First-principles data

Cd6S3Se2Te (P3m1) by MACE-MPA-0 (machine-learned potential) => bulk modulus 42 GPa